DFT results

[r2SCAN+U] ZnMnO2 (I-42d): theoretical density = 5.05 g/cc, E_hull (compound itself excluded from the hull) = 15 meV per atom
[DFT-r2SCAN] Ca3RuCu2 (#141): theoretical density = 3.23 g/cc, E_hull (compound itself excluded from the hull) = 238 meV per atom, cohesive energy of the solid = 3.23 eV per atom, density of states at the Fermi level = 0.35 per eV per atom